Computed values

When Ba1 K1 Sb1 [P4/nmm] is calculated with r2SCAN0, the calculated min. direct gap is 2.257 eV and the optical transition energy (median) is 4.456 eV.